Calculated properties

tetragonal Sr3Ti2O7(001)/orthorhombic zinc orthostannate (001) [spinel (100)] heterojunction | r2SCAN+rVV10 with HSE06 band edges | valence offset (film less substrate): 0.102 eV | conduction offset (film less substrate): 0.738 eV
tetragonal Ca4As2O(001)/trigonal silica(10-11) heterojunction, fit 2 | r2SCAN+rVV10 with HSE06 band edges | valence offset (film less substrate): 5.24 eV | conduction offset (film less substrate): -0.760 eV
hexagonal indium nitride (11-20)/cubic germanium(110) heterojunction, fit 3 | r2SCAN+rVV10 with HSE06 band edges | valence offset (film less substrate): -1.28 eV | conduction offset (film less substrate): -1.27 eV
cubic calcium oxide (100)/rhombohedral barium hexafluorosilicate (11-20) heterojunction | r2SCAN+rVV10 with HSE06 band edges | valence offset (film less substrate): 4.47 eV | conduction offset (film less substrate): -0.530 eV
Fm-3m LiBr(110) on Fd-3m Si(110), fit 3 | r2SCAN+rVV10 with HSE06 band edges | valence offset (film less substrate): -3.10 eV | conduction offset (film less substrate): 1.91 eV
monoclinic nickel phosphorus trisulfide (001)/cubic silicon(111) heterojunction | r2SCAN+rVV10 with HSE06 band edges | valence offset (film less substrate): -1.07 eV | conduction offset (film less substrate): 0.809 eV
cubic gallium arsenide (110)/cubic barium stannate (100) heterojunction, fit 3 | r2SCAN+rVV10 with HSE06 band edges | valence offset (film less substrate): 2.56 eV | conduction offset (film less substrate): 1.28 eV
anti-Ruddlesden–Popper Ca4Bi2O(001)/tetragonal Sr4P2O(001) heterojunction | r2SCAN+rVV10 with HSE06 band edges | valence offset (film less substrate): 1.80 eV | conduction offset (film less substrate): 0.822 eV
rhombohedral antimony telluride (0001)/cubic boron nitride (110) heterojunction | r2SCAN+rVV10 with HSE06 band edges | valence offset (film less substrate): 3.11 eV | conduction offset (film less substrate): -2.47 eV
antifluorite potassium telluride (110)/cubic indium phosphide (110) heterojunction | r2SCAN+rVV10 with HSE06 band edges | valence offset (film less substrate): -0.719 eV | conduction offset (film less substrate): 0.681 eV
rhombohedral copper gallium oxide (01-12)/hexagonal molybdenum ditelluride (0001) heterojunction | r2SCAN+rVV10 with HSE06 band edges | valence offset (film less substrate): -0.238 eV | conduction offset (film less substrate): 0.993 eV
orthorhombic Sr3P4(010)/tetragonal Ba2ZrO4(001) heterojunction, fit 2 | r2SCAN+rVV10 with HSE06 band edges | valence offset (film less substrate): 1.82 eV | conduction offset (film less substrate): -1.29 eV
cubic rubidium sulfide (111)/indium monoselenide (0001) [P63/mmc] heterojunction | r2SCAN+rVV10 with HSE06 band edges | valence offset (film less substrate): 1.10 eV | conduction offset (film less substrate): 2.93 eV
P4/nmm PrOCl(001) on P-3m1 AgScSe2(0001), fit 2 | r2SCAN+rVV10 with HSE06 band edges (remark: 4f levels left out) | valence offset (film less substrate): -4.38 eV | conduction offset (film less substrate): 0.157 eV
orthorhombic BaPdS2(110)/trigonal CaMg2Sb2(0001) heterojunction | r2SCAN+rVV10 with HSE06 band edges | valence offset (film less substrate): -1.05 eV | conduction offset (film less substrate): -1.03 eV
orthorhombic antimony selenide (101)/cubic germanium(110) heterojunction, fit 3 | r2SCAN+rVV10 with HSE06 band edges | valence offset (film less substrate): -0.974 eV | conduction offset (film less substrate): -0.304 eV